Within r²SCAN, an O atom (bonded to 1 Ga and 3 Zn; 3.49 Å from the defect) at interstitial H (charge -1; as H on metal; nearest metals Zn at 1.7 Å, Zn at 2.0 Å, Zn at 2.4 Å, Zn at 2.5 Å and Zn at 2.9 Å) in a-Ga-Zn-O (cation ratio Ga:Zn = 1:5) (remark: not checked against measurements; a learned potential made the glass; usually not the lowest form at this charge; without the cell's charged background, about 0.2 eV higher per unit of positive charge; with the core hole its sign may differ) is found to have a ΔE_B(O 1s, initial state) with respect to the pristine-film O average of 0.49 eV and an initial-state O 1s core-level binding energy shift relative to the same atom in the defect-free structure of -0.06 eV.